Computed values

Hf2SnC MAX phase [P63/mmc] by SevenNet-0 (machine-learned potential) → volume per atom 17.5 Å³ per atom
eta-Ti3N2 by MACE-MPA-0 (machine-learned potential) → volume per atom 11.2 Å³ per atom
Mg2C3 [C2/m], uniaxial strain ∥ [001]: +2.4% by r2SCAN → volume per atom 10.9 Å³ per atom
CaFeMnGe2 [I-4m2] by HSE06 → volume per atom 19.2 Å³ per atom